{"formula": "amorphous In-Ga oxide (In:Ga = 1:5)", "case": "O atom (bonded to 2 In and 1 Ga; 2.96 Å from the defect) at an O vacancy (charge +2; the missing O was bonded to 3 Ga; nearest metals Ga at 2.1 Å, Ga at 2.5 Å, Ga at 2.8 Å, Ga at 3.1 Å and Ga at 3.2 Å)", "xc": "r²SCAN", "remark": "such values missed their lab check; a learned potential made the glass; the sign means little, as η is near 1", "¹⁷O quadrupolar coupling constant C_Q [MHz]": -4.54, "asymmetry η_Q of the quadrupole coupling tensor": 1}
{"formula": "amorphous oxide with a metal composition of In:Ga:Zn = 10:1:1", "case": "O atom (bonded to 2 In and 1 Ga; 2.85 Å from the defect) at interstitial H (charge -1; as a hydroxyl; nearest metals In at 2.7 Å, In at 2.8 Å, In at 2.8 Å, In at 3.0 Å and In at 3.0 Å)", "xc": "HSE06 on r2SCAN geometries", "remark": "such values missed their lab check; a learned potential made the glass; metals trap two of the electrons, and in HSE06 such forms are almost never as stable as charge +1; includes a lasting rearrangement of the glass", "¹⁷O quadrupolar coupling constant C_Q [MHz]": 5.32}
{"formula": "a-Ga-Zn-O (cation ratio Ga:Zn = 2:1)", "case": "O atom (bonded to 2 Ga and 1 Zn; 3.56 Å from the defect) at interstitial H (charge -1; as a hydroxyl; nearest metals Ga at 2.4 Å, Zn at 2.4 Å, Zn at 2.5 Å, Ga at 3.0 Å and Ga at 3.4 Å)", "xc": "r²SCAN", "remark": "such values missed their lab check; a learned potential made the glass; metals trap two of the electrons; includes a lasting rearrangement of the glass", "¹⁷O quadrupolar coupling constant C_Q [MHz]": 3.76, "asymmetry η_Q of the quadrupole coupling tensor": 0.14}
{"formula": "amorphous In-Zn oxide (In:Zn = 1:1)", "case": "O atom (bonded to 1 In and 2 Zn; 3.15 Å from the defect) at an O vacancy holding one H (charge -1; as H on metal; the missing O was bonded to 1 In and 2 Zn; nearest metals Zn at 1.8 Å, In at 2.4 Å, Zn at 2.4 Å, In at 3.4 Å and Zn at 3.7 Å)", "xc": "LAK on r2SCAN geometries", "remark": "such values missed their lab check; a learned potential made the glass; it may ionize in a larger cell; metals trap two of the electrons, and in HSE06 such forms are almost never as stable as charge +1", "¹⁷O quadrupolar coupling constant C_Q [MHz]": 4.10}
{"formula": "amorphous oxide with a metal composition of In:Ga:Zn = 1:2:1", "case": "O atom (bonded to 1 In and 3 Zn; 2.92 Å from the defect) at an O vacancy holding two H (charge 0; as two H on metals; the missing O was bonded to 2 In, 1 Ga and 1 Zn; nearest metals Zn at 2.1 Å, In at 2.2 Å, Ga at 2.3 Å, In at 2.4 Å and In at 3.3 Å)", "xc": "HSE06 on r2SCAN geometries", "remark": "such values missed their lab check; a learned potential made the glass", "¹⁷O quadrupolar coupling constant C_Q [MHz]": -2.00}
{"formula": "amorphous oxide with a metal composition of In:Ga:Zn = 2:3:1", "case": "O atom (bonded to 2 In and 1 Zn; 2.88 Å from the defect) at an O vacancy (charge +2; the missing O was bonded to 2 Ga and 1 Zn; nearest metals Ga at 2.0 Å, Zn at 2.1 Å, Zn at 2.7 Å, Ga at 3.2 Å and Ga at 3.2 Å)", "xc": "r²SCAN", "remark": "such values missed their lab check; a learned potential made the glass; includes a lasting rearrangement of the glass", "¹⁷O quadrupolar coupling constant C_Q [MHz]": 6.47, "asymmetry η_Q of the quadrupole coupling tensor": 0.65}
{"formula": "amorphous In-Ga oxide (In:Ga = 1:2)", "case": "O atom (bonded to 1 In and 3 Ga at 1.83 to 2.60 Å), defect-free, quenched sample 4", "xc": "r2SCAN with semicore states", "remark": "such values missed their lab check; a learned potential made the glass; the sign means little, as η is near 1", "¹⁷O quadrupolar coupling constant C_Q [MHz]": 2.76}
{"formula": "amorphous In-Ga-Zn oxide (In:Ga:Zn = 1:4:1)", "case": "O atom (bonded to 2 In and 1 Ga; 3.67 Å from the defect) at interstitial H (charge +1; as a hydroxyl; nearest metals Zn at 2.4 Å, In at 2.7 Å, In at 2.8 Å, Zn at 2.9 Å and Ga at 3.2 Å)", "xc": "HSE06 on r2SCAN geometries", "remark": "such values missed their lab check; a learned potential made the glass", "¹⁷O quadrupolar coupling constant C_Q [MHz]": 3.58}
{"formula": "a-Ga-Zn-O (cation ratio Ga:Zn = 1:1)", "case": "O atom (bonded to 2 Ga and 2 Zn at 1.89 to 2.28 Å) (the higher in coupling of 2 such), pristine structure from quench run 4", "xc": "LAK on r2SCAN geometries", "remark": "such values missed their lab check; a learned potential made the glass", "¹⁷O quadrupolar coupling constant C_Q [MHz]": 3.95}
{"formula": "amorphous Ga2O3", "case": "O atom (bonded to 3 Ga; 2.66 Å from the defect) (the higher in coupling of 2 such) at an O vacancy holding one H (charge -1; as H on metal; the missing O was bonded to 3 Ga; nearest metals Ga at 1.5 Å, Ga at 1.8 Å, Ga at 2.2 Å, Ga at 3.3 Å and Ga at 3.4 Å)", "xc": "LAK on r2SCAN geometries", "remark": "such values missed their lab check; a learned potential made the glass; metals trap two of the electrons", "¹⁷O quadrupolar coupling constant C_Q [MHz]": 6.37}
{"formula": "amorphous oxide with a metal composition of In:Ga:Zn = 5:1:3", "case": "O atom (bonded to 4 In; to 4 In and 1 Zn without the defect; 3.00 Å from the defect) at an O vacancy holding one H (charge -1; as H on metal; the missing O was bonded to 2 In and 2 Zn; nearest metals In at 1.6 Å, In at 2.0 Å, Zn at 2.1 Å, Zn at 3.2 Å and Zn at 3.5 Å)", "xc": "LAK on r2SCAN geometries", "remark": "such values missed their lab check; a learned potential made the glass; metals trap two of the electrons, and in HSE06 such forms are almost never as stable as charge +1", "¹⁷O quadrupolar coupling constant C_Q [MHz]": -2.32}
{"formula": "a-In-Zn-O (cation ratio In:Zn = 1:2)", "case": "O atom (bonded to 2 In and 1 Zn; 2.85 Å from the defect) at an O vacancy (charge 0; the missing O was bonded to 3 In and 2 Zn; nearest metals Zn at 1.6 Å, In at 1.9 Å, In at 2.4 Å, Zn at 2.4 Å and In at 2.7 Å)", "xc": "LAK on r2SCAN geometries", "remark": "such values missed their lab check; a learned potential made the glass; includes a lasting rearrangement of the glass", "¹⁷O quadrupolar coupling constant C_Q [MHz]": -3.10}
{"formula": "amorphous oxide with a metal composition of In:Ga:Zn = 3:1:2", "case": "O atom (bonded to 1 In, 1 Ga and 1 Zn; to 3 In and 1 Zn without the defect; 3.02 Å from the defect) at an O vacancy holding one H (charge -1; as H on metal; the missing O was bonded to 1 In and 3 Zn; nearest metals Zn at 1.7 Å, Zn at 1.9 Å, In at 2.0 Å, Zn at 2.1 Å and Zn at 3.3 Å)", "xc": "HSE06 on r2SCAN geometries", "remark": "such values missed their lab check; a learned potential made the glass; it may ionize in a larger cell; metals trap two of the electrons, and in HSE06 such forms are almost never as stable as charge +1", "¹⁷O quadrupolar coupling constant C_Q [MHz]": 3.89}
{"formula": "a-Ga-Zn-O (cation ratio Ga:Zn = 5:1)", "case": "O atom (bonded to 3 Ga; 3.33 Å from the defect) at an O vacancy (charge +2; the missing O was bonded to 3 Ga; nearest metals Ga at 2.0 Å, Ga at 2.1 Å, Ga at 2.7 Å, Ga at 2.9 Å and Ga at 3.3 Å)", "xc": "HSE06 on r2SCAN geometries", "remark": "such values missed their lab check; a learned potential made the glass; includes a lasting rearrangement of the glass", "¹⁷O quadrupolar coupling constant C_Q [MHz]": 4.73}
{"formula": "a-In-Ga-O (cation ratio In:Ga = 2:1)", "case": "O atom (bonded to 2 In and 2 Ga; 3.59 Å from the defect) at an O vacancy (charge +2; the missing O was bonded to 2 In and 2 Ga; nearest metals In at 2.1 Å, Ga at 2.2 Å, In at 2.2 Å, Ga at 2.5 Å and Ga at 3.7 Å)", "xc": "HSE06 on r2SCAN geometries", "remark": "such values missed their lab check; a learned potential made the glass", "¹⁷O quadrupolar coupling constant C_Q [MHz]": 4.25}
{"formula": "a-In-Zn-O (cation ratio In:Zn = 5:1)", "case": "O atom (bonded to 3 In; 3.46 Å from the defect) at interstitial H (charge -1; as a hydroxyl; nearest metals Zn at 2.3 Å, Zn at 2.6 Å, In at 2.7 Å, In at 2.7 Å and In at 3.0 Å)", "xc": "LAK on r2SCAN geometries", "remark": "such values missed their lab check; a learned potential made the glass; it may ionize in a larger cell; metals trap two of the electrons, and in HSE06 such forms are almost never as stable as charge +1; includes a lasting rearrangement of the glass", "¹⁷O quadrupolar coupling constant C_Q [MHz]": 5.13}
{"formula": "amorphous In-Ga-Zn oxide (In:Ga:Zn = 1:3:2)", "case": "O atom (neighbours Ga at 1.84 Å (which has 4 O), Ga at 1.86 Å (4 O), In at 2.24 Å (5 O); 2.74 Å from the defect) at an O vacancy holding one H (charge +1; as H on metal; the missing O was bonded to 2 In and 1 Ga; nearest metals In at 1.9 Å, In at 2.1 Å, Ga at 2.8 Å, Zn at 3.3 Å and Ga at 3.4 Å)", "xc": "LAK on r2SCAN geometries", "remark": "such values missed their lab check; a learned potential made the glass", "¹⁷O quadrupolar coupling constant C_Q [MHz]": 5.71, "asymmetry η_Q of the quadrupole coupling tensor": 0.38}
{"formula": "amorphous oxide with a metal composition of In:Ga:Zn = 1:1:2", "case": "O atom (bonded to 1 Ga and 2 Zn at 1.82 to 1.89 Å) (the lower in coupling of 2 such), pristine structure from quench run 7", "xc": "r2SCAN with semicore states", "remark": "such values missed their lab check; a learned potential made the glass", "¹⁷O quadrupolar coupling constant C_Q [MHz]": 3.88}
{"formula": "a-Ga-Zn-O (cation ratio Ga:Zn = 1:2)", "case": "O atom (bonded to 1 Ga and 3 Zn; 2.61 Å from the defect) at interstitial H (charge -1; as a hydroxyl; nearest metals Zn at 2.2 Å, Zn at 2.4 Å, Zn at 2.4 Å, Zn at 2.4 Å and Zn at 2.7 Å)", "xc": "LAK on r2SCAN geometries", "remark": "such values missed their lab check; a learned potential made the glass; metals trap two of the electrons, and in HSE06 such forms are almost never as stable as charge +1; includes a lasting rearrangement of the glass", "¹⁷O quadrupolar coupling constant C_Q [MHz]": 2.58}
{"formula": "amorphous In-Zn oxide (In:Zn = 1:3)", "case": "O atom (bonded to 2 In and 1 Zn; 2.64 Å from the defect) at an O vacancy (charge +2; the missing O was bonded to 1 In and 3 Zn; nearest metals Zn at 2.2 Å, Zn at 2.2 Å, In at 2.6 Å, Zn at 2.6 Å and Zn at 3.5 Å)", "xc": "HSE06 on r2SCAN geometries", "remark": "such values missed their lab check; a learned potential made the glass", "¹⁷O quadrupolar coupling constant C_Q [MHz]": -4.47}
{"formula": "a-In-Ga-O (cation ratio In:Ga = 1:1)", "case": "O atom (bonded to 1 In and 2 Ga; 2.75 Å from the defect) at an O vacancy with one H 2.5 Å away (charge -1; as H on metal; the missing O was bonded to 3 In; the metals nearest to the vacant site are In at 1.6 Å, In at 1.9 Å, In at 2.2 Å, Ga at 3.2 Å and In at 3.5 Å)", "xc": "r²SCAN", "remark": "such values missed their lab check; a learned potential made the glass; metals trap two of the electrons, and in HSE06 such forms are almost never as stable as charge +1", "¹⁷O quadrupolar coupling constant C_Q [MHz]": 6.00, "asymmetry η_Q of the quadrupole coupling tensor": 0.45}
{"formula": "low-density a-InGaZnO₄ (ρ = 4.75 g/cm³)", "case": "O atom (bonded to 2 Ga and 1 Zn; 2.88 Å from the defect) at an O vacancy with one H 4.3 Å away (charge +1; as H on metal; the missing O was bonded to 2 In and 1 Ga; the metals nearest to the vacant site are Ga at 1.9 Å, In at 2.4 Å, In at 2.9 Å, Zn at 3.3 Å and Zn at 4.0 Å)", "xc": "HSE06 on r2SCAN geometries", "remark": "such values missed their lab check; a learned potential made the glass", "¹⁷O quadrupolar coupling constant C_Q [MHz]": 4.72}
{"formula": "amorphous In-Ga-Zn oxide (In:Ga:Zn = 3:2:1)", "case": "O atom (bonded to 1 In and 2 Ga; 3.47 Å from the defect) at an O vacancy holding two H (charge +2; as one H on metal and a hydroxyl; the missing O was bonded to 1 In, 1 Ga and 1 Zn; nearest metals Zn at 1.9 Å, Ga at 1.9 Å, In at 2.3 Å, Ga at 3.3 Å and In at 3.7 Å)", "xc": "LAK on r2SCAN geometries", "remark": "such values missed their lab check; a learned potential made the glass", "¹⁷O quadrupolar coupling constant C_Q [MHz]": 5.09}
{"formula": "a-In-Zn-O (cation ratio In:Zn = 1:5)", "case": "O atom (bonded to 4 Zn; 3.60 Å from the defect) at interstitial H (charge +1; as a hydroxyl; nearest metals Zn at 2.3 Å, Zn at 2.4 Å, Zn at 2.5 Å, Zn at 2.5 Å and Zn at 2.8 Å)", "xc": "HSE06 on r2SCAN geometries", "remark": "such values missed their lab check; a learned potential made the glass", "¹⁷O quadrupolar coupling constant C_Q [MHz]": -1.41}
{"formula": "amorphous oxide with a metal composition of In:Ga:Zn = 3:1:1", "case": "O atom (bonded to 2 In and 1 Ga at 1.85 to 2.14 Å), pristine structure from quench run 5", "xc": "LAK on r2SCAN geometries", "remark": "such values missed their lab check; a learned potential made the glass", "¹⁷O quadrupolar coupling constant C_Q [MHz]": 4.83}
{"formula": "amorphous In-Ga-Zn oxide (In:Ga:Zn = 5:1:6)", "case": "O atom (bonded to 2 In and 2 Zn at 1.93 to 2.27 Å), defect-free, quenched sample 7", "xc": "LAK on r2SCAN geometries", "remark": "such values missed their lab check; a learned potential made the glass", "¹⁷O quadrupolar coupling constant C_Q [MHz]": 2.10}
{"formula": "amorphous Ga-Zn oxide (Ga:Zn = 1:5)", "case": "O atom (of a hydroxyl; neighbours Zn at 1.98 Å (which has 4 O), Zn at 2.02 Å (4 O), Zn at 2.03 Å (4 O); H at 1.008 Å; 1.01 Å from the defect) at interstitial H (charge +1; as a hydroxyl; nearest metals Zn at 2.4 Å, Zn at 2.5 Å, Zn at 2.5 Å, Zn at 2.6 Å and Zn at 2.6 Å)", "xc": "r²SCAN", "remark": "such values missed their lab check; a learned potential made the glass", "¹⁷O quadrupolar coupling constant C_Q [MHz]": -4.04, "asymmetry η_Q of the quadrupole coupling tensor": 0.76}
{"formula": "a-In-Ga-O (cation ratio In:Ga = 3:1)", "case": "O atom (bonded to 1 In and 2 Ga; 3.34 Å from the defect) at interstitial H (charge -1; as H on metal; nearest metals Ga at 1.6 Å, Ga at 2.9 Å, In at 2.9 Å, In at 3.0 Å and Ga at 3.2 Å)", "xc": "r²SCAN", "remark": "such values missed their lab check; a learned potential made the glass; usually not the lowest form at this charge", "¹⁷O quadrupolar coupling constant C_Q [MHz]": 4.58, "asymmetry η_Q of the quadrupole coupling tensor": 0.72}
{"formula": "amorphous In-Ga-Zn oxide (In:Ga:Zn = 2:1:3)", "case": "O atom (bonded to 1 In, 1 Ga and 2 Zn; to 1 Ga and 2 Zn without the defect; 2.64 Å from the defect) at two interstitial H from a split H2 (charge 0; as one H on metal and a hydroxyl; the metals nearest to either H are Zn at 1.7 Å, Zn at 1.8 Å, Zn at 2.2 Å, In at 2.6 Å and In at 2.8 Å)", "xc": "r²SCAN", "remark": "such values missed their lab check; a learned potential made the glass", "¹⁷O quadrupolar coupling constant C_Q [MHz]": -1.98, "asymmetry η_Q of the quadrupole coupling tensor": 0.49}